Computed values

Calculations on ZrTaNbN3 [Amm2] (-1.5% uniaxial strain along [100]) with PBEsol yield a longest Zr bond length in the first coordination shell of 2.279 Å and a mean transverse normal strain of 0.357 %. With r2SCAN, we obtain for ZrSnO4 [C2] ((001) biaxial strain, ε = +1%) a longest Zr bond length in the first coordination shell of 1.960 Å and a perpendicular strain ε⊥ along the (001) normal of -0.244 %. With PBEsol, we obtain for ordered Hf0.75Zr0.25O2 [Amm2] (-1.6% axial strain in the [100] direction) a longest Zr bond length in the first coordination shell of 2.083 Å and a mean transverse normal strain of 0.566 %. With PBEsol, we obtain for CuZr [Cm] ((010) biaxial strain, ε = -2%) a longest Zr bond length in the first coordination shell of 3.334 Å and a perpendicular strain ε⊥ along the (010) normal of 1.944 %.